crystal  symmetry  theory  result
Fe3Co4Si  I4/mmm  PBEsol  maximum atomic magnetic moment μ_max 2.70 μ_B; saturation magnetization 1.85 T; absolute value of the spin polarization at EF 45 %; lowest energy among non-FM spin configurations, referenced to FM 89 meV per magnetic atom
Li2Mn5F12  P21/c  r²SCAN+U  maximum atomic magnetic moment μ_max 4.27 μ_B; saturation magnetization 0.00 T; lowest energy among non-FM spin configurations, referenced to FM -16 meV per magnetic atom